- rock-salt tantalum carbide [Fm-3m], +0.8% biaxial strain in the (001) plane: r2SCAN density of states N(E) averaged over approximately E_F ± 0.2 eV 0.301 states/eV per atom, Fermi velocity averaged over the Fermi surface 10.03 10⁵ m/s, energy difference ΔE with respect to the unstrained lattice 3.663 meV per atom, direction-averaged in-plane stress σ_ip (positive for tension) 6.610 GPa
- MgHfPtZn [P42/mmc]: mBEEF density of states N(E) averaged over approximately E_F ± 0.2 eV 0.433 states/eV per atom
- aluminum titanium carbide (AlTi2C) [Cmmm]: PBEsol density of states N(E) averaged over approximately E_F ± 0.2 eV 0.752 states/eV per atom, Fermi velocity averaged over the Fermi surface 2.790 10⁵ m/s
- barium silver tin arsenide (Ba2Ag4Sn3As) [P-4m2]: LAK density of states N(E) averaged over approximately E_F ± 0.2 eV 0.408 states/eV per atom
- rhenium germanide (ReGe) [P2_13], on the lattice of MnGe: HSE06 density of states N(E) averaged over approximately E_F ± 0.2 eV 0.395 states/eV per atom
- CrAu3 intermetallic [Pm-3m], -1% biaxial strain in the (001) plane: PBEsol density of states N(E) averaged over approximately E_F ± 0.2 eV 0.471 states/eV per atom, Fermi velocity averaged over the Fermi surface 4.915 10⁵ m/s, spin polarization near E_F 3.64 %, largest local magnetic moment (spin contribution) 3.680 μ_B, K_MCA (> 0 for an easy axis) 0.561 MJ/m³, orbital moment of the most magnetic element -0.029 μ_B
- Ce2O2Cl5 [Cmmm]: PBEsol density of states N(E) averaged over approximately E_F ± 0.2 eV 0.701 states/eV per atom
- Zr2Pt3 [I4/mmm]: SCAN+rVV10 density of states N(E) averaged over approximately E_F ± 0.2 eV 0.459 states/eV per atom
- zirconium copper silver germanide (Zr2Cu3AgGe4) [C222]: r2SCAN density of states N(E) averaged over approximately E_F ± 0.2 eV 0.324 states/eV per atom
- Hf3Co4Ga intermetallic [P4/mmm]: PBEsol+SOC density of states N(E) averaged over approximately E_F ± 0.2 eV 0.832 states/eV per atom, largest local magnetic moment (spin contribution) 0.421 μ_B, magnitude of the largest atomic orbital magnetic moment 0.028 μ_B
- Hf5MoCo4 intermetallic [P4/mmm]: v2-sregTM density of states N(E) averaged over approximately E_F ± 0.2 eV 0.657 states/eV per atom, spin polarization near E_F 35.69 %, largest local magnetic moment (spin contribution) 1.216 μ_B
- TiMoReSe6 [Cm], on the lattice of TiMoReS6: r²SCAN+rVV10 density of states N(E) averaged over approximately E_F ± 0.2 eV 0.266 states/eV per atom